DFT results

Within r²SCAN, In4Sr2Ba3 [P-3m1, No. 164] is found to have a DOS near EF (about ±0.2 eV) of 0.707 states/eV per atom. A (11-20) thin film of RuMoGe (slab thickness of about 8 Å, indexed in the ordered cell, Ru atoms nearest the surface replaced with W) was studied in r²SCAN, where its DOS near EF (about ±0.2 eV) equals 0.587 states/eV per atom.